{"formula": "MgZnBeS3", "sg": "P21/c", "xc": "r²SCAN+rVV10", "volume [Å³/atom]": 17.3}
{"formula": "SrNbWO6", "sg": "P2_1/c", "xc": "r2SCAN", "volume [Å³/atom]": 13.2}